{"formula": "C_O defect near the interface between amorphous SiO2 and the amorphous InGaZnO4 beneath it", "case": "in the amorphous SiO2, 1.2 Å away from interface 1", "xc": "HSE06 hybrid DFT", "remark": "one site in one model; one charge is only metastable; includes a wider rearrangement of the stack; this method missed its lab check", "Et − Ev (+2/+1), a-InGaZnO4 [eV]": 4.35, "Et − Ev (+2/-1), a-InGaZnO4 [eV]": 3.09}
{"formula": "Si_Ga defect near the interface between amorphous Al2O3 and the amorphous InGaZnO4 beneath it", "case": "at a depth of 0.3 Å in amorphous InGaZnO4 from interface 2, 5-fold coordinated by O", "xc": "TASK", "remark": "one site in one model; the glass itself may hold the carrier; involves a charge at which the stack's own anions bond to each other; not converged with the cell's size; an unsure charge correction; the same calculation in HSE06 missed its lab check", "Et − Ev (+3/+1), a-InGaZnO4 [eV]": 0.02}
{"formula": "C_O defect near the interface between amorphous HfO2 and the amorphous InGaZnO4 beneath it", "case": "in the amorphous InGaZnO4, 6.7 Å away from interface 1", "xc": "HSE06 hybrid DFT", "remark": "one site in one model; one charge is only metastable; the glass itself may hold the carrier; includes a wider rearrangement of the stack; an unsure charge correction; this method missed its lab check", "Et − Ev (+6/+2), a-InGaZnO4 [eV]": 3.06}